DFT results

compound & symmetry & case & functional & remark & result & expt. \\
\hline
tetragonal MgPbO$_2$ & P4mm & $\mathrm{V_{Mg}}^{0}$ defect (site 1 of 3), supercell size: 24 atoms, reference: pure elements & rev-vdW-DF2 & - & formation energy 7.1 eV & - \\
cubic PdAs$_2$ & Pa-3 & (001) slab, 6.0-Å-thick slab & DFT-r2SCAN & - & ionisation energy 5.0 eV & - \\
tetragonal Ti$_5$Te$_4$ & I4/m & (001) slab, 5.6-Å-thick slab & PET-OMat-S (machine-learned potential) & - & specific surface energy 0.9 J m-2 & - \\
orthorhombic In$_3$Al$_2$As$_5$ & Imm2 & - & SevenNet-0 (machine-learned potential) & - & elastic-constant Debye temperature T$_D$ 239.4 K & - \\
Cs2Ni2PdSe4 & C2/m & - & DFT-PBE & - & electron effective mass 0.96 m0 & - \\
trigonal Ga$_2$AlP$_3$ & P3m1 & (11-20) slab, 7.7-Å-thick slab & HSE06@PBE & - & computed minimum direct band gap 2.291 eV & - \\
alpha-GeTe & - & (11-20) slab, 10.4-Å-thick slab & rSCAN & - & electron affinity χ 4.2 eV & GeTe (R3m): electron affinity 4.2 eV (2e+20 carriers per cm³, from Al-Al2O3-GeTe junction, tunnelling) \\
PdAu3 & - & (111) film, about 9 Å thick, with Fe for the outermost Au & vdW-DF-cx & - & DOS spin polarization near E$_F$ -49.11 %; maximum local spin moment 3.092 μB & - \\
SnPtS2Se2 & P2/m & sheet, 2 layers & DFT (LDA) & - & computed E$_g$ 1.0 eV & - \\
orthorhombic Nb$_2$Si$_3$C$_5$ & Imm2 & - & vdW-DF-cx & doubtful: it includes the strain energy of another functional's geometry & formation energy from the elements 0.2 eV/atom & - \\
tetragonal LaNi$_2$P$_2$ & I4/mmm & (100) slab, 4.0-Å-thick slab & DFT (LDA) & - & electronic density of states near the Fermi level (within about 0.2 eV) 0.581 states/eV per atom & - \\
Zn2STe & R3m & - & PBE0@PBE & - & computed widest gap in the density of states around E$_F$ 1.802 eV; computed electronic gap between occupied and empty levels 1.802 eV & ZnS0.5Te0.5 (alloy): band gap 2.36 eV \\